Simulation summary

CsFe(CO3)2 in R-3 was studied in r2SCANh, where its magnetization M equals 0.00 μ_B/atom. Within r2SCAN, Ru(SeO3)2 in P-1, #2 (remark: the magnetic order is undecided) is found to have a magnetization M of 0.00 μ_B/atom. Na2Ta3Se9 in Amm2, #38 was studied in r2SCAN, where its magnetization M equals 0.00 μ_B/atom. Within PBEsol, Ti6TlBi in Pm-3, #200 is found to have a magnetization M of 0.00 μ_B/atom. Na2Pt3Si5 in Ibam, #72 was studied in r2SCAN, where its magnetization M equals 0.00 μ_B/atom. Within r2SCAN, Ba2FeSbO6 in P-3m1, #164 is found to have a magnetization M of 0.00 μ_B/atom. Within r2SCAN, V2CoB2H in P4/mbm, #127 is found to have a magnetization M of 0.28 μ_B/atom. Within r2SCAN, TmRe in Pm-3m, #221 (remark: 4f moments left out) is found to have a magnetization M of 0.60 μ_B/atom. Li2ZnO2 in I-42d was studied in r2SCAN, where its magnetization M equals 0.00 μ_B/atom. Within r2SCAN+rVV10, Zr2SnO2Se4 in P-3m1, #164 is found to have a magnetization M of 0.00 μ_B/atom. KFeCoAs2 in I-4m2, #119 was studied in r2SCAN, where its magnetization M equals 0.00 μ_B/atom. Within r2SCAN, GeSiO4 in I41md, #109 is found to have a magnetization M of 0.00 μ_B/atom. Within r2SCAN, NpCoB4 in P6/mmm, #191 is found to have a magnetization M of 0.00 μ_B/atom. Be4Cr3O13 in P-43m, #215 was studied in r2SCAN+U, where its magnetization M equals 0.00 μ_B/atom. KSr2Bi6 in Cmcm, #63 was studied in r2SCAN, where its magnetization M equals 0.00 μ_B/atom. Within r2SCAN+rVV10, KSO3F·H2O in Cc is found to have a magnetization M of 0.00 μ_B/atom.